Simulation summary

ordered Ge0.25Si0.75 (space group P-4m2, #115), -1% isotropic strain within the (100) plane | GFN1-xTB (tight binding) | strain energy Es: 2.280 meV/atom | average of the two in-plane principal stresses (tension taken as positive): -1.630 GPa
ordered ZnS0.5Se0.5 (space group P3m1, #156), +1.2% isotropic strain within the (0001) plane | DFT-PBEsol | strain energy Es: 2.338 meV/atom | average of the two in-plane principal stresses (tension taken as positive): 1.645 GPa
In2GaSb3 (space group Imm2), -4.5% uniaxial strain along [010], other dimensions held | DFT-PBEsol | strain energy Es: 19.38 meV/atom | axial stress under uniaxial loading (tensile positive): -4.145 GPa
B1 AgCl, shear strain of +2.25% between the [110] and [001] directions | DFT-PBE | strain energy Es: 0.222 meV/atom | τ: 0.141 GPa
ordered Hf0.5Ti0.5Si2 (space group Amm2, #38), -1.5% isotropic strain within the (010) plane | PET-OMAD-S (machine-learned potential) | strain energy Es: 4.721 meV/atom | average of the two in-plane principal stresses (tension taken as positive): -3.469 GPa
CaCu5-type LaCo5 (space group P6/mmm), +2% biaxial strain in the (0001) plane | SevenNet-l3i5 (machine-learned potential) | strain energy Es: 5.566 meV/atom | average of the two in-plane principal stresses (tension taken as positive): 2.991 GPa
Al5InSb6 (space group C222, #21), [100] axis strained uniaxially by +2.4% | DFT-PBEsol | strain energy Es: 2.760 meV/atom | axial stress under uniaxial loading (tensile positive): 1.266 GPa
BN (space group P-6m2, #187), +3% strain along the [11-20] axis, no transverse cell relaxation | DFT (LDA) | strain energy Es: 21.07 meV/atom | axial stress under uniaxial loading (tensile positive): 25.16 GPa
ordered Hf0.5Zr0.5O2 (space group Pc, #7), +0.75% isotropic strain within the (010) plane | MACE-MPA-0 (machine-learned potential) | strain energy Es: 1.768 meV/atom | average of the two in-plane principal stresses (tension taken as positive): 3.268 GPa
double perovskite ReSr2LiO6 (space group Fm-3m, #225), [111] axis strained uniaxially by +3% | DFT-PBEsol | strain energy Es: 5.354 meV/atom | axial stress under uniaxial loading (tensile positive): 4.720 GPa
Si3GeO8 (space group R-3), +3% biaxial strain in the (0001) plane | rigid-ion Morse (force field) | strain energy Es: 13.54 meV/atom | average of the two in-plane principal stresses (tension taken as positive): 7.984 GPa
WZr4C5 (space group R-3m, #166), [0001] axis strained uniaxially by +3% | MACE-MPA-0 (machine-learned potential) | strain energy Es: 14.93 meV/atom | axial stress under uniaxial loading (tensile positive): 12.24 GPa